Calculated properties

Compound & Symmetry & Case & Theory & Remark & Result \\
\hline
SnNi2Hf2(100) surface & #136 & film thickness 3.5 Å & HISS & - & density of electronic states g(E) within roughly 0.4 eV on either side of the Fermi level 0.716 states/eV per atom \\
FeMnLaSi2 & #119 & neutral antisite Si on the Mn sublattice, 25-atom host supercell & HSEsol & - & density of electronic states g(E) within roughly 0.4 eV on either side of the Fermi level 0.308 states/eV per atom; degree of spin polarisation around E_F -28.48 %; total spin moment per cell 28.18 μB; highest spin magnetic moment among all atomic sites 3.802 μB \\
Au2Cu & I4/mmm & Cd substituting for Au, 1 in 18 & DFT (PBEsol) & doubtful: the cells may differ in a second way, such as a distortion that only some of them made, so their differences needn't come from the stated change & density of electronic states g(E) within roughly 0.4 eV on either side of the Fermi level 0.278 states/eV per atom \\
Al2Zr3HfC2 & #156 & neutral vacancy on the Al sublattice (next to 6 Al and 6 Zr), 32-atom host supercell & DFT (r2SCAN) & - & density of electronic states g(E) within roughly 0.4 eV on either side of the Fermi level 0.396 states/eV per atom \\
AgAl & Fmm2 & - & DFT (LDA) & - & density of electronic states g(E) within roughly 0.4 eV on either side of the Fermi level 0.358 states/eV per atom \\
Pd5CuAl6 & P2/m & neutral O interstitial, 24-atom cell & hybrid DFT (HSE06) & - & density of electronic states g(E) within roughly 0.4 eV on either side of the Fermi level 0.206 states/eV per atom \\
Ca2Ni3ZnSi4 & C222 & Pt substituting for Ni (4-fold site), 1 in 9 & DFT (r2SCAN) & - & density of electronic states g(E) within roughly 0.4 eV on either side of the Fermi level 0.407 states/eV per atom \\
BaAlGe & P63/mmc & - & WC & - & density of electronic states g(E) within roughly 0.4 eV on either side of the Fermi level 0.507 states/eV per atom \\
GaFe3 & #223 & substitutional Si impurity at the Ga site, substitution level 1/8 & DFT (PBEsol) & - & density of electronic states g(E) within roughly 0.4 eV on either side of the Fermi level 0.748 states/eV per atom; degree of spin polarisation around E_F -4.39 %; total spin moment per cell 50.62 μB; highest spin magnetic moment among all atomic sites 2.219 μB \\
Co7Ti4Ge3Si3 & #160 & substitutional Cu impurity at the Co site (12-fold site), substitution level 1/14 & DFT (r2SCAN) & - & density of electronic states g(E) within roughly 0.4 eV on either side of the Fermi level 0.683 states/eV per atom \\
Sc6Mg2C & #225 & substitutional N impurity at the C site, substitution level 1/4 & HSE12s & - & density of electronic states g(E) within roughly 0.4 eV on either side of the Fermi level 0.710 states/eV per atom \\
HfNbCoSi2 & C2/m & - & DFT (r2SCAN) & - & density of electronic states g(E) within roughly 0.4 eV on either side of the Fermi level 0.544 states/eV per atom \\
Mn6Sn2CN & C2/m & - & DFT (PBEsol) & - & density of electronic states g(E) within roughly 0.4 eV on either side of the Fermi level 0.820 states/eV per atom; degree of spin polarisation around E_F -28.93 %; modulus of rigidity (Hill average) 55.51 GPa; VRH Young's modulus 149.3 GPa; highest Γ-point phonon frequency of the simulation cell 667.2 1/cm; highest spin magnetic moment among all atomic sites 2.477 μB \\
hexagonal CoMnGe & - & substitutional Bi impurity at the Mn site, substitution level 1/12 & r2SCAN+rVV10 & - & density of electronic states g(E) within roughly 0.4 eV on either side of the Fermi level 0.535 states/eV per atom; degree of spin polarisation around E_F -16.06 %; total spin moment per cell 43.76 μB; highest spin magnetic moment among all atomic sites 4.159 μB \\
La2CaSbN & #123 & neutral vacancy on the La sublattice, 30-atom host supercell & HSEsol & - & density of electronic states g(E) within roughly 0.4 eV on either side of the Fermi level 0.451 states/eV per atom \\
InCuAgPd2 & #160 & - & DFT (r2SCAN) & - & density of electronic states g(E) within roughly 0.4 eV on either side of the Fermi level 0.457 states/eV per atom \\
IrBa2O4 & #139 & substitutional Al impurity at the Ir site, substitution level 1/5 & hybrid DFT (HSE06) & - & density of electronic states g(E) within roughly 0.4 eV on either side of the Fermi level 0.243 states/eV per atom \\
Al4Zn4Ag3 & #2 & neutral vacancy on the Ag sublattice (next to 2 Ag, 5 Al and 5 Zn), 33-atom host supercell & hybrid DFT (HSE06) & - & density of electronic states g(E) within roughly 0.4 eV on either side of the Fermi level 0.272 states/eV per atom \\
In4Co & #166 & substitutional Cd impurity at the In site (12-fold site), substitution level 1/28 & DFT (r2SCAN) & - & density of electronic states g(E) within roughly 0.4 eV on either side of the Fermi level 0.424 states/eV per atom \\
Ga4Au3PdY2 & #115 & neutral interstitial Pd, 30-atom host supercell & hybrid DFT (HSE06) & - & density of electronic states g(E) within roughly 0.4 eV on either side of the Fermi level 0.367 states/eV per atom \\
Sr2Rh4NiSb3 & P-4m2 & neutral Sr-on-Rh antisite (site 3 of 3), 30-atom cell & HSEsol & - & density of electronic states g(E) within roughly 0.4 eV on either side of the Fermi level 0.383 states/eV per atom; degree of spin polarisation around E_F -18.59 %; highest spin magnetic moment among all atomic sites 1.018 μB \\
IrNb8 & #69 & neutral antisite Nb on the Ir sublattice, 36-atom host supercell & HSE12s & - & density of electronic states g(E) within roughly 0.4 eV on either side of the Fermi level 0.887 states/eV per atom \\
GaRu4Zr3 & #166 & substitutional Sn impurity at the Ga site, substitution level 1/4 & DFT (PBEsol) & - & density of electronic states g(E) within roughly 0.4 eV on either side of the Fermi level 0.368 states/eV per atom \\
CoLaC & #131 & - & r2SCAN+rVV10 & - & density of electronic states g(E) within roughly 0.4 eV on either side of the Fermi level 0.655 states/eV per atom \\
Sc4GaN3 & P63/mmc & W substituting for Sc (3-fold site), 12.5% W & DFT (LDA) & - & density of electronic states g(E) within roughly 0.4 eV on either side of the Fermi level 0.306 states/eV per atom \\
Fe14MnGe & #65 & neutral vacancy on the Fe sublattice (site 6 of 6), 32-atom host supercell & DFT (r2SCAN) & - & density of electronic states g(E) within roughly 0.4 eV on either side of the Fermi level 0.705 states/eV per atom; degree of spin polarisation around E_F -49.38 %; total spin moment per cell 77.3 μB; highest spin magnetic moment among all atomic sites 3.411 μB \\
Cd4Pd2Ni & #139 & - & SOGGA & - & density of electronic states g(E) within roughly 0.4 eV on either side of the Fermi level 0.379 states/eV per atom \\
La3In4Ge & I4/mcm & Si substituting for Ge, 1 in 4 & DFT (r2SCAN) & - & density of electronic states g(E) within roughly 0.4 eV on either side of the Fermi level 0.613 states/eV per atom \\
Sn8InCuAu6 & #164 & substitutional Al impurity at the Sn site (site 2 of 4), substitution level 1/24 & BEEF-vdW & doubtful & density of electronic states g(E) within roughly 0.4 eV on either side of the Fermi level 0.396 states/eV per atom \\
Sr3CaHf4Sb8 & R-3m & - & SCAN+rVV10 & - & density of electronic states g(E) within roughly 0.4 eV on either side of the Fermi level 0.216 states/eV per atom \\
Al2Cu3Ti5 & #156 & neutral antisite Al on the Ti sublattice (site 4 of 5), 40-atom host supercell & DFT (r2SCAN) & - & density of electronic states g(E) within roughly 0.4 eV on either side of the Fermi level 0.758 states/eV per atom \\
InCu2Au & #119 & neutral antisite In on the Au sublattice, 36-atom host supercell & r2SCAN+SOC & - & density of electronic states g(E) within roughly 0.4 eV on either side of the Fermi level 0.248 states/eV per atom \\